Computed values

Calculations on monoclinic Cs2Ag2PbF6 (C2/m) with hybrid DFT (HSE06) yield a theoretical least direct gap of 4.42 eV, a theoretical band gap with spin-orbit coupling of 4.16 eV and a theoretical least direct gap with spin-orbit coupling of 4.30 eV.
Calculations on MgFe2(PO4)2 (P1) with hybrid DFT (HSE06) yield a theoretical least direct gap of 3.39 eV.
With hybrid DFT (HSE06), we obtain for triclinic Na5Bi(P2O7)2 (P-1) a theoretical least direct gap of 6.04 eV, a theoretical band gap with spin-orbit coupling of 5.13 eV and a theoretical least direct gap with spin-orbit coupling of 5.13 eV.
With hybrid DFT (HSE06), we obtain for Na2TlYBr6 (R3) a theoretical least direct gap of 4.89 eV, a theoretical band gap with spin-orbit coupling of 4.44 eV and a theoretical least direct gap with spin-orbit coupling of 4.51 eV.
Calculations on monoclinic C16H17N (P21) with hybrid DFT (HSE06) yield a theoretical least direct gap of 4.98 eV and a theoretical band gap with spin-orbit coupling of 4.98 eV.
Calculations on tetragonal KHgF (P4/nmm) with hybrid DFT (HSE06) yield a theoretical least direct gap of 1.84 eV, a theoretical band gap with spin-orbit coupling of 1.43 eV and a theoretical least direct gap with spin-orbit coupling of 1.69 eV.
Calculations on tetragonal NdTeO3Br (P4/nmm) with hybrid DFT (HSE06) (remark: 4f levels left out) yield a theoretical least direct gap of 1.36 eV, a theoretical band gap with spin-orbit coupling of 1.04 eV and a theoretical least direct gap with spin-orbit coupling of 1.18 eV.
With hybrid DFT (HSE06), we obtain for monoclinic K2Cu2TeO6 (C2/m) a theoretical least direct gap of 3.91 eV and a theoretical band gap with spin-orbit coupling of 3.86 eV.
With hybrid DFT (HSE06), we obtain for triclinic SrVMoO6 (P1) a theoretical least direct gap of 2.62 eV.
Calculations on triclinic C16H15NO2 (P-1) with r2SCAN+rVV10 yield a theoretical least direct gap of 2.40 eV.
Calculations on monoclinic NaBaSbSe3 (P21/c) with hybrid DFT (HSE06) yield a theoretical least direct gap of 2.21 eV, a theoretical band gap with spin-orbit coupling of 2.17 eV and a theoretical least direct gap with spin-orbit coupling of 2.17 eV.
Calculations on tetragonal Ra3Sc2S6 (I4/mmm) with r2SCAN+rVV10 yield a theoretical least direct gap of 1.33 eV and a theoretical band gap with spin-orbit coupling of 1.33 eV.
With hybrid DFT (HSE06), we obtain for orthorhombic LiPa2TaO8 (Cmmm) a theoretical least direct gap of 4.59 eV, a theoretical band gap with spin-orbit coupling of 4.35 eV and a theoretical least direct gap with spin-orbit coupling of 4.39 eV.
Calculations on triclinic OsCl2F3 (P-1) with hybrid DFT (HSE06) yield a theoretical least direct gap of 2.61 eV.
Calculations on orthorhombic BaAl4O7 (Pnma) with hybrid DFT (HSE06) yield a theoretical least direct gap of 6.14 eV and a theoretical band gap with spin-orbit coupling of 6.03 eV.
Calculations on rhombohedral Li2ZnCoF6 (R3) with hybrid DFT (HSE06) yield a theoretical least direct gap of 5.24 eV.
Calculations on trigonal CsDyMnBr6 (P312) with hybrid DFT (HSE06) (remark: 4f levels left out) yield a theoretical least direct gap of 4.87 eV.
Calculations on monoclinic AmVSi2O7 (C2) with hybrid DFT (HSE06) yield a theoretical least direct gap of 2.96 eV.
Calculations on monoclinic LaAg2BiS4 (P2/m) with hybrid DFT (HSE06) yield a theoretical least direct gap of 1.81 eV, a theoretical band gap with spin-orbit coupling of 1.04 eV and a theoretical least direct gap with spin-orbit coupling of 1.56 eV.
With hybrid DFT (HSE06), we obtain for tetragonal CuInSnSe4 (I-4) a theoretical least direct gap of 1.26 eV, a theoretical band gap with spin-orbit coupling of 1.16 eV and a theoretical least direct gap with spin-orbit coupling of 1.16 eV. Experiment gives CuInSnSe4 (tetragonal) a band gap of 0.71 eV.
With hybrid DFT (HSE06), we obtain for AsN (Cm) a theoretical least direct gap of 2.82 eV, a theoretical band gap with spin-orbit coupling of 2.13 eV and a theoretical least direct gap with spin-orbit coupling of 2.78 eV.
With hybrid DFT (HSE06), we obtain for monoclinic Li2TiSe3 (C2/m) a theoretical least direct gap of 1.33 eV, a theoretical band gap with spin-orbit coupling of 1.02 eV and a theoretical least direct gap with spin-orbit coupling of 1.31 eV.
Calculations on Pt3TeS8 (R-3m) with hybrid DFT (HSE06) yield a theoretical least direct gap of 0.72 eV, a theoretical band gap with spin-orbit coupling of 0.74 eV and a theoretical least direct gap with spin-orbit coupling of 0.77 eV.
Calculations on orthorhombic Rb2KNaH4 (Cmcm) with hybrid DFT (HSE06) yield a theoretical least direct gap of 3.86 eV and a theoretical band gap with spin-orbit coupling of 3.80 eV.
With DFT (r2SCAN), we obtain for orthorhombic Ba4FeGa2S6F4 (Pnma) a theoretical least direct gap of 1.00 eV.
With hybrid DFT (HSE06), we obtain for triclinic RbAgAuBr6 (P1) a theoretical least direct gap of 1.37 eV and a theoretical band gap with spin-orbit coupling of 1.03 eV.
Calculations on monoclinic Ca2ThNpN4 (P2/m) with hybrid DFT (HSE06) yield a theoretical least direct gap of 1.17 eV.
With r2SCAN+U+rVV10, we obtain for triclinic C10H32CoN6O16S2 (P-1) a theoretical least direct gap of 2.67 eV.
Calculations on rhombohedral Mg2FeTaO6 (R3) with hybrid DFT (HSE06) yield a theoretical least direct gap of 4.16 eV and a theoretical band gap with spin-orbit coupling of 3.98 eV.
With hybrid DFT (HSE06), we obtain for tetragonal Tl2ZnSiTe4 (I-42m) a theoretical least direct gap of 0.88 eV, a theoretical band gap with spin-orbit coupling of 0.66 eV and a theoretical least direct gap with spin-orbit coupling of 0.68 eV.
Calculations on rhombohedral Mg2ZnNpO6 (R3) with hybrid DFT (HSE06) yield a theoretical least direct gap of 3.86 eV.
With hybrid DFT (HSE06), we obtain for orthorhombic BaSrYSbO6 (P222) a theoretical least direct gap of 5.61 eV, a theoretical band gap with spin-orbit coupling of 5.61 eV and a theoretical least direct gap with spin-orbit coupling of 5.61 eV.